First-principles data

The ligand transfer F* + GeCl4 → Cl* + GeFCl3, which hands Cl to a top Mg atom (originally bonded to 5 F) on MgF2 (110) surface (1.58 nm² cell) was studied in r2SCAN+rVV10 (remark: the saddle covers only part of the step), where its Bader charge of the reacting F atom at the transition state equals -0.86 e, its Bader charge of the reacting Ge atom at the transition state equals 2.02 e and its Bader charge of the reacting Cl atom at the transition state equals -0.57 e.
Within r2SCAN+rVV10, the ligand transfer F* + Al(CH3)3 → CH3* + AlF(CH3)2, which hands CH3 to a top La atom (originally bonded to 9 F; already with 2 CH3 in place of as many F) on LaF3 (0001) surface (1.33 nm² cell) is found to have a Bader charge of the reacting F atom at the transition state of -0.89 e, a Bader charge of the reacting Al atom at the transition state of 2.42 e and a Bader charge of the reacting C atom at the transition state of -0.44 e.